DFT results

[r2SCAN+rVV10] F-covered amorphous SiO2 (4.1 F atoms/nm²), etch step (*O)SiF3 + Cl(g) → *O• + SiClF3(g) (Cl• breaking the last Si-O back bond, from the Si side; once the site has reacted with 2 HF), 1.45 nm² cell, Si site starting with 1.56, 1.57 and 1.57 Å bonds to F and one 1.60 Å bond to O (remark: one patch of a glass that a learned potential made; one site of one small amorphous model; the surface is metastable, as it has a lower form): zero-point energy correction to the activation barrier, relative to the adsorbed state = -0.05 eV